DFT (r2SCAN) gives Ge8Sn4SeSTe10 in Cm a mean atomic volume of 28.7 Å³ per atom.